Calculated properties

monoclinic BiMg2Ba4AsSb2 (#6) / PET-MAD-S 1.6 (machine-learned potential) / softest optical mode frequency at q = 0 (negative if unstable): 43.10 cm⁻¹
trigonal HgMn2Mg3S6 (#156) / r2SCAN meta-GGA (remark: not the ground state) / softest optical mode frequency at q = 0 (negative if unstable): 25.05 cm⁻¹
tetragonal NiVTi (#107) / r2SCAN meta-GGA / formation enthalpy: -0.1 eV/atom
CuAl2-type In2Cu / DFT-LDA / cell volume per atom: 19 A^3/atom
cubic ZnNi3C (#221) / DFT-LDA / N(E) within ~0.2 eV of EF: 0.932 states/eV per atom
tetragonal ordered Mg0.5Zn0.5O (#141) / DFT (PBEsol) / bulk modulus B0: 174 GPa
cubic MoVNb2 (#216) / r2SCAN meta-GGA (remark: without LO-TO splitting) / highest-frequency Γ mode without LO–TO splitting: 256 cm⁻¹
YScAlN3 (P3m1), +0.8% uniaxial strain along [1-100] / LAK / cell volume per atom: 12 A^3/atom
In3BN2P2 (P-4m2), -1.5% biaxial strain in the (001) plane / r2SCAN meta-GGA / ε⊥ (normal to the (001) plane): 1.436 %
CdGePBi (I212121) / AM05 / cell volume per atom: 28 A^3/atom
monoclinic GeSi5 (#10) / DFT-LDA / calculated minimum direct band gap: 0.515 eV
cubic FeCrTi2 (#225) / DFT (PBEsol) / softest optical mode frequency at q = 0 (negative if unstable): 220.4 cm⁻¹
trigonal LaZn2As2 (#164) / SevenNet-l3i5 (machine-learned potential) / elastic modulus C44: 23.66 GPa / Poisson's ratio (Hill): 0.334 / aggregate compressional wave velocity VP: 3.990 km/s / vt (polycrystal): 1.992 km/s / Debye temperature ΘD from the average sound velocity: 235.6 K
orthorhombic ZnCdSeTe (#24) / r2SCAN+SOC / calculated band gap: 0.9 eV
Cu2HgSiSe2Te2 (C2) / r2SCAN meta-GGA / cell volume per atom: 25 A^3/atom
rhombohedral Al3Ga4InSb8 (#160) / PET-OMat-S (machine-learned potential) / softest optical mode frequency at q = 0 (negative if unstable): 22.67 cm⁻¹ / isotropic average of the lattice thermal conductivity tensor at 300 K: 9.987 W/m·K / lattice thermal conductivity κ⊥ (normal to c) at 300 K: 11.71 W/m·K / lattice thermal conductivity κL along c at 300 K: 6.548 W/m·K / directionally averaged lattice thermal conductivity at 300 K without isotope scattering: 10.11 W/m·K
hexagonal ordered W0.5Mo0.5C (#174) / r2SCAN meta-GGA / formation enthalpy: 0.1 eV/atom
tetragonal RbLiS (#131) / PBEsol+D3 / formation enthalpy: -1.0 eV/atom
monoclinic SnAu3Cu2 (#12) / DFT (PBEsol) (remark: doubtful) / lattice parameter a: 8.743 angstrom / b: 3.961 angstrom / cell parameter along the c axis: 5.810 angstrom / ∠(a, c) of the conventional cell: 105.6 °
monoclinic SnGa4O8 (#12) / DFT (PBEsol) / electron band mass: 0.25 mₑ
rhombohedral RhKSe2 (#160) / DFT (PBEsol) / softest optical mode frequency at q = 0 (negative if unstable): 99.23 cm⁻¹
hexagonal Pt5W (#189), at p = 4.5 GPa / r2SCAN meta-GGA / calculated band gap: 0.0 eV
cubic PdCrHf2 (#225) / vdW-DF-cx / calculated band gap: 0.0 eV
TiP-type ZrAs, initially P63/mmc / r2SCAN meta-GGA / formation enthalpy: -1.3 eV/atom